Calculated properties

Ga5Al2P3Sb4 (R3m, rhombohedral), at 1.5 GPa by r²SCAN (remark: without LO-TO splitting) -> highest Γ-point phonon frequency 448 1/cm
ZrSn2S5Se (P3m1, trigonal), +0.8% biaxial strain in the (0001) plane by r2SCAN+D3(BJ) (remark: without LO-TO splitting) -> highest Γ-point phonon frequency 348 1/cm
Mg2Y2LuIn (P-3m1, trigonal) by PBEsol (remark: without LO-TO splitting) -> highest Γ-point phonon frequency 238 1/cm
Cd2SnPbGe2P2As2 (P1, triclinic), +1.6% biaxial strain in the (100) plane by r²SCAN (remark: without LO-TO splitting) -> highest Γ-point phonon frequency 318 1/cm
AgLi2PS4 (I-42m, tetragonal), +6.75% shear strain between [100] and [001] by HSE06 (remark: without LO-TO splitting) -> highest Γ-point phonon frequency 548 1/cm
ordered Cs1.5Li1.5Bi (R-3m, rhombohedral) by HSE06 (remark: without LO-TO splitting) -> highest Γ-point phonon frequency 419 1/cm
purple plague (AuAl2) (Fm-3m, cubic), -1.5% biaxial strain in the (111) plane, other dimensions held by HSEsol+SOC (remark: without LO-TO splitting) -> highest Γ-point phonon frequency 290 1/cm
Rb2ThAu2Te4 (C2/m, monoclinic), on the lattice of K2ThAu2Te4 by PBEsol (remark: without LO-TO splitting) -> highest Γ-point phonon frequency 156 1/cm